| Crystal | Case | Theory | Remark | Result |
|---|---|---|---|---|
| anatase-phase TiO2 in which tin replaces 1 of the titanium atoms in 8 formula units | (101) film at -2% biaxial strain, space group Cm, the ideal anatase cell's axes, single domain at 0 K and fixed strain | DFT-PBEsol | the same calculation in r2SCAN+rVV10 missed its lab check | mean static permittivity 43.3; static permittivity normal to the film 66.8; static permittivity along a 66.3; static permittivity along b 39.8; static permittivity along c 23.8 |
| amorphous SiO2 with 4.1 OH per nm² | tetrakis(ethylmethylamido)hafnium adsorbed, 1.45 nm² cell, gas at 10 Pa | transition-state theory on r2SCAN+rVV10 | not checked against measurements; one patch of a glass that a learned potential made; the slab has a lower form | log10 of the equilibrium fractional coverage by the intact molecule, ignoring reactions (250 °C) -4.9 |
| Ru (0001), bare | full inhibitor layer of (dimethylamino)trimethylsilane (bound by SiMe3(NMe2) → SiC5H14N* + ½ H2), 1.9 molecules per nm² in a 1.57 nm² surface cell | r2SCAN+rVV10 | - | mean length of the C-Ru bonds to the surface 2.33 Å; mean length of the N-Ru bonds to the surface 2.34 Å; mean Bader charge of a molecule's largest adsorbed fragment -0.38 e; change in the cell's dipole moment from the uninhibited surface (positive if its positive end points outward) 1.79 e Å |
| bare W(110) versus amorphous SiO2 with 4.1 OH per nm² | initial uptake of tetrakis(dimethylamido)zirconium after the inhibitor acetylacetone (enol) (100 Pa; a full layer wherever it stays), precursor at 10 Pa | transition-state theory on r2SCAN+rVV10 (no better than guessing on published processes) | this method missed its lab check on sticking probabilities; first steps on ideal surfaces, not a film's selectivity; one patch of a glass that a learned potential made; the slab has a lower form; this approach missed its lab check on selectivity; uptake on SiO2 may be too high; uptake on W(110) may be too high | log10 of the uptake rate on W(110) over that on SiO2 (150 °C) -24.8; log10 of the uptake rate on W(110) over that on SiO2 (250 °C) -22.2; log10 of the uptake rate on W(110) over that on SiO2 (350 °C) -20.4 |
| Cu(111)/double-layer graphene coincidence interface containing Sn | most stable site, one solute atom per 0.66 nm², matched at 12:13 surface cells, rotated by 16.1°, graphene strained by -1.5% and -1.5% | r2SCAN+rVV10 | an idealized interface, with no sites tried inside the graphene | shortest Sn-Cu distance from the solute 2.60 Å; shortest Sn-C distance from the solute 3.11 Å; Bader charge of the Sn solute 0.29 e; Hirshfeld magnetic moment of the Sn solute 0.00 μB; Voronoi volume of the Sn solute 16.3 Å³ |
| a-InGaZnO4 obtained at a quenching rate of 270 K ps⁻¹ | O atom (bonded to 2 In and 1 Ga; to 3 In and 1 Ga without the defect; 3.84 Å from the defect) at an O vacancy (charge +2; the missing O was bonded to 1 In and 3 Zn; nearest metals Zn at 1.9 Å, Zn at 2.1 Å, In at 2.6 Å, Zn at 2.9 Å and Ga at 3.3 Å) | LAK on r2SCAN geometries | such values missed their lab check; a learned potential made the glass; includes a lasting rearrangement of the glass | quadrupole coupling C_Q of ¹⁷O 4.78 MHz |
| polar Pca2₁ ZrO2 with cation-site fractions of 3.12% Sc and 3.12% Ta | zero pressure, single Zr30ScTaO64 SQS realization, uniform (no nucleation or domain walls) switching via Pbcm with through-plane O displacement past the cations | DFT (LDA) | the same calculation in r2SCAN+rVV10 missed its lab check; real films switch at far lower fields | intrinsic coercive field from the path's steepest slope (forward) 14.4 MV/cm; intrinsic coercive field from the path's steepest slope (backward) 14.4 MV/cm |
| Mo (110), bare | reaction Mo(CO)6 → Mo(CO)5* + CO* at a full inhibitor layer of 1,2,4-triazole (bound by triazole → C2H3N3*; 2.6 per nm²), 1.54 nm² supercell, gas pressure 10 Pa | transition-state theory on rev-vdW-DF2//r2SCAN+rVV10 | not checked against measurements; from a constrained structure, not a true saddle; other bonds change too; the inhibitors move aside, over an unknown barrier; the top may be a constrained point on the way into the layer; with estimated vibrations | log10 of the reverse rate constant in s⁻¹ (250 °C) -2.3 |